Formula	Space group	System	Functional	Remark	Isotropic ²⁷Al HFCC [MHz]	²⁷Al anisotropic hyperfine constant b (A∥ = a + 2b) [MHz]
wurtzite AlN	P63mc	Ge on Al's site next to a vacancy of Al, charge -1, spin 1/2, about Cs symmetry, nucleus: Al with 4 N at 1.87 to 1.91 Å, 1.87 Å from the atom with the most spin	r2SCAN on HSE06 geometries	the isotropic part lacks core polarization	-28.0	0.79
corundum (aluminum(III) oxide)	-	defect pair of carbon incorporated on the oxygen sublattice and lanthanum incorporated on the aluminum sublattice, charge -1, spin 1/2, about C1 symmetry, nucleus: Al with 5 O at 1.89 to 2.04 Å and 1 C at 1.96 Å, 1.96 Å from the atom with the most spin	DD-PBE0 on HSE06 geometries	the isotropic part lacks core polarization	-26.1	1.86